DFT results

Compound & Space group & Case & Method & Density of states within about 0.2 eV of the Fermi level [states/eV per atom] & Energy relative to the unstrained cell [meV/atom] & Uniaxial stress, positive in tension [GPa] \\
\hline
Sn3Ge2C & I-4m2 & +1% uniaxial strain along [001] & DFT-r2SCAN & 0.107 & 0.624 & 0.805 \\